DFT results

Compound & Space group & Theory & Remark & Result \\
\hline
orthorhombic Sb4Se3S3 & Pmc21 & a photovoltaic cell's simulation (drift-diffusion, with HSE06's gap and AMSET on r2SCAN's bands) & without piezoelectric scattering & laser power converter efficiency at a wavelength of 405 nm 26.2 %; fill factor (FF) under a 405 nm laser 82 %; short-circuit current density Jsc normalized to laser irradiance at 405 nm 327 mA/W \\
orthorhombic Ti2Sn3O10 & Cmm2 & a photovoltaic cell's simulation (drift-diffusion, with HSE06's gap and AMSET on r2SCAN's bands) & - & laser power converter efficiency at a wavelength of 405 nm 0.00 % \\
rutile SnO2 & P42/mnm & a photovoltaic cell's simulation (drift-diffusion, with HSE06's gap and AMSET on r2SCAN's bands) & - & laser power converter efficiency at a wavelength of 405 nm 2.5 %; fill factor (FF) under a 405 nm laser 61 %; short-circuit current density Jsc normalized to laser irradiance at 405 nm 19 mA/W; open-circuit voltage under 405 nm laser illumination 2.15 V \\